First-principles data

Task: estimate the DFT (PBEsol) result for an uncharged 180° domain wall in an SnS-type monolayer of SnGeS2 (Ge and S above, Sn and S below) (started between two rows, two walls per 10 cells) (remark: not checked against measurements; the wall may be at a saddle, and functionals differ widely).
Answer: DW energy E_DW (negative if the striped state is preferred) 44.83 meV/Å, w_DW from the steepest inter-row gradient 4.9 Å and polar displacement ratio u_max/u_0 (peak between walls over uniform layer) 0.99

Q: What does DFT (PBEsol) give for an uncharged 180° domain wall in a CuInP2S6-type monolayer of CuSbP2S6 (started between two rows of mobile ions, two walls per 2 cells) (remark: not checked against measurements; the wall may be at a saddle, and functionals differ widely)?
A: The DW energy E_DW (negative if the striped state is preferred) is -1.99 meV/Å and the polar displacement ratio u_max/u_0 (peak between walls over uniform layer) is 0.94.